First-principles data

When Ti2Pd2SiGe (P21/m) (SL with (m, n) = (2, 2)) is calculated with AM05 (remark: doubtful: the average over energy may be far from the value at the Fermi level itself, and can even change the other way), the DOS near EF (about ±0.4 eV) is 0.466 states/eV per atom.

When CePtSi (I41md) is calculated with PBEsol, the DOS near EF (about ±0.4 eV) is 2.665 states/eV per atom.

We ran r2SCAN on Y6Ga2CN (P4/mmm) (1 + 1 superlattice) and found that its ρ is 5.261 g/cm^3, its nearest-neighbor distance averaged over all atoms is 2.587 angstrom, its cell parameter a is 4.795 angstrom, its unit cell dimension c is 9.592 angstrom, its average distance from N to its 6 nearest neighbors is 2.394 angstrom and its average distance from C to its 6 nearest neighbors is 2.402 angstrom.

When Fe6ScAlN (P4/mmm) (2 + 2 superlattice) is calculated with r2SCAN (remark: doubtful: it includes the strain energy of another functional's geometry), the enthalpy of formation is 0.0 eV/atom.